{"formula": "Pd2HgSb2", "sg": "#156", "case": "no spin", "xc": "r²SCAN+rVV10", "atomic volume [A^3/atom]": 21.7}
{"formula": "Ce2Si7", "sg": "#65", "xc": "DFT-PBEsol", "Ce 4f⁰ weight in the Kondo model [%]": 27, "log10(TK in K)": 3.7, "4f hybridization strength averaged over the 3 eV below the Fermi level [meV]": 179}
{"formula": "Na2PtH4", "sg": "#139", "xc": "HSE06 with spin-orbit coupling", "energy gap Eg from the HSE06 hybrid functional with spin–orbit interaction [eV]": 2.96, "spin splitting at the top of the valence band with the HSE06 hybrid functional [meV]": 0.000, "Rashba parameter at the valence band maximum (HSE06) [eV Å]": 0.00, "conduction-band-edge spin splitting calculated with HSE06 [meV]": 0.000, "CBM Rashba splitting coefficient calculated with HSE06 [eV Å]": 0.00, "valley splitting at the valence band maximum (HSE06) [meV]": 0.000}
{"formula": "baddeleyite-type TiO2", "sg": "#14", "xc": "DFT (LDA)", "computed bandgap energy [eV]": 2.19, "expt.": "TiO2 (phase not stated): band gap 3.05 eV (above 800 K)"}
{"formula": "UTaN2", "sg": "#194", "xc": "DFT (r2SCAN)", "formation enthalpy [eV/atom]": -1.42}
{"formula": "Zr(IO3)4", "sg": "#85", "xc": "r²SCAN+rVV10", "formation enthalpy [eV/atom]": -0.95}
{"formula": "CdFeF4", "sg": "#15", "case": "start: HSE06", "xc": "G0W0 from HSE06", "HSE06+G0W0 band gap [eV]": 3.82, "minimum spin-conserving direct band gap (HSE06+G0W0) [eV]": 4.13, "CBM exchange splitting (G0W0, HSE06 starting point) [eV]": 0.21, "VBM spin splitting (G0W0, HSE06 starting point) [eV]": 2.26}
{"formula": "Na2HgSn", "sg": "#216", "xc": "hybrid DFT (HSE06)", "computed bandgap energy [eV]": 0.00}
{"formula": "Tl2CoPdF6", "sg": "P4/mmm", "xc": "r²SCAN+U fit to orders, Monte Carlo", "antiferromagnetic ordering temperature T_N by total-energy mapping [K]": 538}
{"formula": "Mg3CuAu2In3", "sg": "#189", "xc": "DFT (r2SCAN)", "magnetic moment [Bohr magnetons per atom]": 0.00}
{"formula": "Rb2CrH4", "sg": "#123", "xc": "DFT (r2SCAN)", "atomic volume [A^3/atom]": 21.7}
{"formula": "SbCl5·H2O", "sg": "P1", "xc": "PET-MAD, harmonic (on a structure that the potential relaxed and DFT didn't)", "wavenumber of the lowest-lying q = 0 optical phonon computed with an ML potential (negative for an unstable mode) [cm^-1]": 27, "MLIP highest zone-center phonon frequency without the non-analytical correction [cm^-1]": 3769, "minimum phonon frequency over cell-doubling q-points with a machine-learned interatomic potential (negative values denote imaginary frequencies) [cm^-1]": -25, "MLIP minimum phonon frequency ω_min (negative if imaginary, otherwise 0) [cm^-1]": -25, "maximum phonon frequency (machine-learning potential) [cm^-1]": 3773}